| crystal | space group | system | functional | result |
|---|---|---|---|---|
| Al3N4Y | Cm, no. 8 | Ni at the Y position, chemically ordered alloy | HSE06 | nearest-neighbour Ni–N distance, charge state 0 1.88 Å; distance of the Ni atom from the lattice site, charge 0 0.03 Å; nearest-neighbour Ni–N distance, charge state -1 1.99 Å; distance of the Ni atom from the lattice site, charge -1 0.05 Å |
| c-BN | - | Ni interstitial | r2SCAN | nearest-neighbour Ni–N distance, charge state +1 1.62 Å; nearest-neighbour Ni–N distance, charge state 0 1.71 Å; nearest-neighbour Ni–N distance, charge state -2 1.70 Å |
| ordered Sc0.125Al0.875N | Cm, no. 8 | Ni at the Al position, ordered-alloy cell, site 2a, N coordination number 4, mean interatomic distance to these N atoms 1.91 Å | HSE06 | nearest-neighbour Ni–N distance, charge state +3 1.73 Å; distance of the Ni atom from the lattice site, charge +3 0.73 Å; nearest-neighbour Ni–N distance, charge state +1 1.87 Å; distance of the Ni atom from the lattice site, charge +1 0.10 Å; nearest-neighbour Ni–N distance, charge state 0 1.90 Å; distance of the Ni atom from the lattice site, charge 0 0.01 Å |